Calculated properties

formula & symmetry & system & functional & remark & result \\
\hline
Zn4Rh2Y & P42/mnm & - & r²SCAN+SOC & doubtful: it includes the strain energy of another functional's geometry & E_form -0.51 eV per atom \\
KGeF2Cl & P21/m & (010) surface, 5.9 Å film & HISS & - & electron affinity χ 1.53 eV \\